Crystal  Space group  System  Functional  WF [eV]
FePd2Zn  -  (110)-oriented film, around 8 Å in thickness  TM  4.7
TaPd8  I4/mmm  (100) surface, 16.5 Å film  PBEsol  4.8